| crystal | space group | case | functional | result |
|---|---|---|---|---|
| Ti3NbN4 | I4/mmm | spin-orbit: if heavy | r2SCAN with the coupling to phonons | Sommerfeld coefficient γ in r2SCAN, with any correction for spin-orbit coupling 17.57 mJ/(mol K²) |
| Cu4Au3 | Immm | - | Eliashberg theory (on r2SCAN's linear response, with PBEsol's spin-orbit correction) | Sommerfeld coefficient γ in r2SCAN, with any correction for spin-orbit coupling 5.52 mJ/(mol K²); superconducting temperature by anisotropic Eliashberg theory in r2SCAN, with any correction for spin-orbit coupling 0.0 K; electron-phonon coupling λ 0.19; superconducting temperature by isotropic Eliashberg theory 0.0 K; product of λ and the phonons' mean square energy in r2SCAN, with any correction for spin-orbit coupling 37 meV²; logarithmic mean energy of the phonons that couple in r2SCAN, with any correction for spin-orbit coupling 11.0 meV |
| Tc3N (technetium nitride) | P-3m1, no. 164 | spin-orbit: if heavy | r2SCAN with the coupling to phonons | Sommerfeld coefficient γ in r2SCAN, with any correction for spin-orbit coupling 9.29 mJ/(mol K²) |
| GeAsTe3 | P21/m, no. 11 | - | Eliashberg theory (on r2SCAN's linear response, with PBEsol's spin-orbit correction) | Sommerfeld coefficient γ in r2SCAN, with any correction for spin-orbit coupling 9.43 mJ/(mol K²); superconducting temperature by anisotropic Eliashberg theory in r2SCAN, with any correction for spin-orbit coupling 4.9 K; electron-phonon coupling λ 1.03; superconducting temperature by isotropic Eliashberg theory in r2SCAN, with any correction for spin-orbit coupling 4.6 K; spread of the superconducting gap over the Fermi surface in r2SCAN, with any correction for spin-orbit coupling 36 %; London penetration depth without defects in r2SCAN, with any correction for spin-orbit coupling 114 nm |